Q: What does r²SCAN give for monoclinic Na₂Be₃O₄ (sodium beryllium oxide) (C2, No. 5)?
A: The signed distance to the hull of all other phases (positive above) is 49 meV per atom.

Q: What does r²SCAN give for KIO2F2 (P-4)?
A: The signed distance to the hull of all other phases (positive above) is 8 meV per atom.

Q: What does r²SCAN give for monoclinic potassium azide (C2/m, No. 12)?
A: The signed distance to the hull of all other phases (positive above) is 23 meV per atom.

Q: What does r²SCAN give for rhombohedral Na-Tb-Tl compound Na₃TbTl₄ (R32, No. 155)?
A: The signed distance to the hull of all other phases (positive above) is -7 meV per atom and the total density of states (TDOS) at E_F is 0.42 per eV per atom.

Task: estimate the r²SCAN result for monoclinic LiBeB₂N₃ (Cm, No. 8).
Answer: signed distance to the hull of all other phases (positive above) 19 meV per atom

Q: What does r²SCAN give for tetragonal Li-Pb compound Li₃Pb₄ (P4/mmm, No. 123) (remark: with spin-orbit coupling)?
A: The signed distance to the hull of all other phases (positive above) is 47 meV per atom.

Task: estimate the r2SCAN+rVV10 result for TlTaBr5Cl3 (P1).
Answer: signed distance to the hull of all other phases (positive above) 30 meV per atom

Q: What does r2SCAN+rVV10 give for monoclinic NaBeSnF₇ (sodium beryllium tin fluoride) (P2₁/c, No. 14)?
A: The signed distance to the hull of all other phases (positive above) is 39 meV per atom.

Task: estimate the r²SCAN result for orthorhombic LaNiNH (Pmmm, No. 47).
Answer: signed distance to the hull of all other phases (positive above) 87 meV per atom and total density of states (TDOS) at E_F 0.44 per eV per atom

Task: estimate the r2SCAN+rVV10 result for trigonal GaAsCl (P-3m1, No. 164).
Answer: signed distance to the hull of all other phases (positive above) 55 meV per atom

Task: estimate the r²SCAN result for trigonal NbRh₂B₂ (niobium rhodium boride) (P3₁, No. 144).
Answer: signed distance to the hull of all other phases (positive above) -9 meV per atom and total density of states (TDOS) at E_F 0.45 per eV per atom

Q: What does r2SCAN+rVV10 give for orthorhombic Na₂SnSe₃ (sodium tin selenide) (Cmc2₁, No. 36)?
A: The signed distance to the hull of all other phases (positive above) is 57 meV per atom.

Q: What does r2SCAN+D4 give for monoclinic GaBrCl (C2/m, No. 12)?
A: The signed distance to the hull of all other phases (positive above) is 4 meV per atom.

Q: What does r²SCAN give for cubic Na₂PdPtH₆ (sodium palladium platinum hydride) (Fm-3m, No. 225)?
A: The signed distance to the hull of all other phases (positive above) is 30 meV per atom and the total density of states (TDOS) at E_F is 0.12 per eV per atom.

Task: estimate the r²SCAN result for TiReTc (P-3m1).
Answer: signed distance to the hull of all other phases (positive above) 87 meV per atom, energy of cohesion 6.54 eV/atom and total density of states (TDOS) at E_F 0.40 per eV per atom

Task: estimate the r²SCAN result for Li5AuN2 (P-3m1).
Answer: signed distance to the hull of all other phases (positive above) 38 meV per atom

Q: What does r2SCAN+rVV10 give for rhombohedral InNbF₆ (indium niobium fluoride) (R-3, No. 148)?
A: The signed distance to the hull of all other phases (positive above) is -45 meV per atom.

Q: What does r²SCAN give for Ac2ZnGeO6 (Fm-3m)?
A: The signed distance to the hull of all other phases (positive above) is 14 meV per atom.

Q: What does r²SCAN give for orthorhombic Sr₂Rh₂Ir₃B₄ (strontium rhodium iridium boride) (F222, No. 22)?
A: The signed distance to the hull of all other phases (positive above) is 28 meV per atom and the total density of states (TDOS) at E_F is 0.42 per eV per atom.

Task: estimate the r2SCAN+rVV10 result for TlBa2BiS4 (Cm).
Answer: signed distance to the hull of all other phases (positive above) 0 meV per atom

Q: What does rev-vdW-DF2 give for SnBrF3 (P4/mmm)?
A: The signed distance to the hull of all other phases (positive above) is 37 meV per atom.

Q: What does r²SCAN give for NaLiSO4 (P1)?
A: The signed distance to the hull of all other phases (positive above) is 61 meV per atom.

Task: estimate the r²SCAN result for rhombohedral VCrB₄ (vanadium chromium boride) (R-3m, No. 166).
Answer: signed distance to the hull of all other phases (positive above) 10 meV per atom and total density of states (TDOS) at E_F 0.39 per eV per atom

Q: What does r²SCAN give for tetragonal Lu-Hf-Pb compound LuHfPb (P4/nmm, No. 129)?
A: The signed distance to the hull of all other phases (positive above) is 8 meV per atom.

Task: estimate the r²SCAN result for rhombohedral CsCaTaO₄ (cesium calcium tantalum oxide) (R-3, No. 148).
Answer: signed distance to the hull of all other phases (positive above) 29 meV per atom

Q: What does r2SCAN+rVV10 give for monoclinic Na₃LuF₆ (sodium lutetium fluoride) (Cm, No. 8)?
A: The signed distance to the hull of all other phases (positive above) is 80 meV per atom.

Task: estimate the r²SCAN result for hexagonal YNbB₄ (yttrium niobium boride) (P6/mmm, No. 191).
Answer: signed distance to the hull of all other phases (positive above) -57 meV per atom and total density of states (TDOS) at E_F 0.16 per eV per atom

Task: estimate the r²SCAN result for corundum-type gallium sesquioxide.
Answer: signed distance to the hull of all other phases (positive above) 18 meV per atom

Q: What does r²SCAN give for tetragonal LiPd₂H (lithium palladium hydride) (I4/mmm, No. 139)?
A: The signed distance to the hull of all other phases (positive above) is 9 meV per atom and the total density of states (TDOS) at E_F is 0.30 per eV per atom.

Q: What does r²SCAN give for orthorhombic BaCuInS₃ (barium copper indium sulfide) (Cmcm, No. 63)?
A: The signed distance to the hull of all other phases (positive above) is 46 meV per atom.

Task: estimate the r2SCAN+rVV10 result for monoclinic Na₈PdBi₇Sb₂ (sodium palladium bismuth antimonide) (Pm, No. 6).
Answer: signed distance to the hull of all other phases (positive above) 22 meV per atom

Task: estimate the r²SCAN result for cubic LiIr₂Ge (lithium iridium germanide) (Fm-3m, No. 225).
Answer: signed distance to the hull of all other phases (positive above) -47 meV per atom and total density of states (TDOS) at E_F 0.21 per eV per atom